Q: What does r2SCAN give for the (100) surface of Mn2FeNi (I-4m2) (7.0 Å film)?
A: The mean density of states in a window of roughly ±0.2 eV centred on E<sub>F</sub> is 0.581 states/eV per atom, the spin polarization ratio near the Fermi energy is -41.52 % and the highest spin magnetic moment among all atomic sites is 4.147 μ_B.

Task: estimate the r2SCAN result for the (11-20) Cu<sub>3</sub>Ca surface (R-3m) (8.2 Å thick) (remark: doubtful).
Answer: mean density of states in a window of roughly ±0.2 eV centred on E<sub>F</sub> 0.449 states/eV per atom

Task: estimate the LDA result for a sheet of Ta2WS5Se (Cm) (1 layer).
Answer: mean density of states in a window of roughly ±0.2 eV centred on E<sub>F</sub> 0.582 states/eV per atom

Task: estimate the LDA result for BaAl2Ge2 (I4/mmm).
Answer: mean density of states in a window of roughly ±0.2 eV centred on E<sub>F</sub> 0.228 states/eV per atom